Simulation summary

* Zn2SSe (space group Cm), neutral Zn vacancy (VZn) (site 1 of 6), supercell of 36 atoms: PBE+rVV10L net μ_spin per cell 0.013 Bohr magnetons, maximum local spin moment 0.003 Bohr magnetons
* cubic SrTiO3, Nb substitutional on Ti (NbTi), site fraction 1/7: mBJ (remark: doubtful) net μ_spin per cell 0.164 Bohr magnetons, maximum local spin moment 0.023 Bohr magnetons
* zinc blende SiGe, In substitutional on Si (InSi), site fraction 1/27: mBJ (remark: doubtful) net μ_spin per cell 0.250 Bohr magnetons, maximum local spin moment 0.027 Bohr magnetons
* MnS (space group R-3m), Ag substituting for Mn, 1 in 14: WC net μ_spin per cell 4 Bohr magnetons, maximum local spin moment 4.084 Bohr magnetons
* willemite-II Si3N4, Al substitutional on Si (AlSi), 8.33% Al-doped: BLYP net μ_spin per cell 0.997 Bohr magnetons, maximum local spin moment 0.066 Bohr magnetons
* CaF2 (space group Fm-3m), neutral F vacancy (VF), supercell of 24 atoms: DFT-LDA net μ_spin per cell 1 Bohr magnetons, maximum local spin moment 0.267 Bohr magnetons
* CaMn2Sb2 (space group P-3m1), neutral antisite Ca on the Sb sublattice (CaSb), 30-atom supercell, -2.4% in-plane biaxial strain, (0001)-oriented in the ordered crystal's frame: DFT (PBEsol) net μ_spin per cell 0.236 Bohr magnetons, maximum local spin moment 3.650 Bohr magnetons
* K2PdCl4 (space group P4/mmm), neutral Cl vacancy (VCl), supercell of 28 atoms: r2SCAN meta-GGA net μ_spin per cell 0.999 Bohr magnetons, maximum local spin moment 0.677 Bohr magnetons
* HfZr3O8 (space group Pmm2), vanadium substitutional on Zr (site 2 of 2), site fraction 1/6: DFT (PBEsol) net μ_spin per cell 0.999 Bohr magnetons, maximum local spin moment 0.931 Bohr magnetons
* Tl2SiF6 (space group Fm-3m), neutral Tl vacancy (VTl), supercell of 36 atoms: DFT (PBE) net μ_spin per cell 0.999 Bohr magnetons, maximum local spin moment 0.444 Bohr magnetons
* CrAsBr (space group R3m), Si substitutional on As (SiAs) (site 2 of 2), 25% Si-doped: PW91 net μ_spin per cell 9 Bohr magnetons, maximum local spin moment 2.593 Bohr magnetons
* Cd5ZnS5Se (space group P2), Sb substitutional on S (SbS) (site 2 of 3), site fraction 1/10: PBE+D3 (remark: doubtful) net μ_spin per cell 0.332 Bohr magnetons, maximum local spin moment 0.082 Bohr magnetons
* Be3ZnO4 (space group I-42m), neutral Zn vacancy (VZn), +0.5% biaxial strain in the (001) plane, 40-atom supercell: DFT (PBEsol) net μ_spin per cell 2 Bohr magnetons, maximum local spin moment 0.272 Bohr magnetons
* KO4I (space group I41/a), S substituting for I, 1 in 4: DFT (PBE) net μ_spin per cell 1 Bohr magnetons, maximum local spin moment 0.154 Bohr magnetons
* zinc blende CdSe (space group F-43m), Ag substitutional on Cd (AgCd), site fraction 1/16: DFT (PBE) (remark: doubtful) net μ_spin per cell 0.137 Bohr magnetons, maximum local spin moment 0.016 Bohr magnetons
* Hf2TiVO8 (space group Pm), Cl substitutional on O (Cl_O) (site 3 of 8), site fraction 1/16: DFT (PBE) net μ_spin per cell 3 Bohr magnetons, maximum local spin moment 1.605 Bohr magnetons
* O3-NaScO2 (space group R-3m), neutral Sc vacancy, 28-atom cell: rev-vdW-DF2 net μ_spin per cell 3 Bohr magnetons, maximum local spin moment 0.301 Bohr magnetons
* B-Nb2O5 (space group C2/c), neutral O vacancy (VO) (next to 2 Nb), supercell of 28 atoms: PW91 net μ_spin per cell 1.993 Bohr magnetons, maximum local spin moment 0.494 Bohr magnetons
* Mo4SSe3Te4 (space group P3m1), I substitutional on Te (ITe) (site 3 of 4), site fraction 1/12: PBE+D3(BJ) (remark: doubtful) net μ_spin per cell 0.165 Bohr magnetons, maximum local spin moment 0.030 Bohr magnetons
* 2H-SiC (space group P63mc), In substituting for Si, under -0.75% of biaxial strain in the (0001) plane, 1 in 18: RPBE (remark: doubtful) net μ_spin per cell 0.334 Bohr magnetons, maximum local spin moment 0.030 Bohr magnetons
* CdMgSSe (space group P3m1), In substitutional on Cd (InCd), site fraction 1/9: DFT (PBEsol) (remark: doubtful) net μ_spin per cell 0.059 Bohr magnetons, maximum local spin moment 0.010 Bohr magnetons
* CdCl2 (space group R-3m), Sb substitutional on Cd (SbCd), 25% Sb-doped: r²SCAN+D3(BJ) net μ_spin per cell 1 Bohr magnetons, maximum local spin moment 0.363 Bohr magnetons
* 3R-AgNiO2, Ge substitutional on Ni (GeNi), 25% Ge-doped: HSE06 hybrid DFT net μ_spin per cell 4 Bohr magnetons, maximum local spin moment 1.343 Bohr magnetons
* TiSiC2 (space group R3m), neutral interstitial Ti (Ti_i), supercell of 28 atoms: DFT (PBE) (remark: doubtful: the moment doesn't fit the electron count, so bands are partly filled on this k-mesh) net μ_spin per cell 0.844 Bohr magnetons, maximum local spin moment 0.200 Bohr magnetons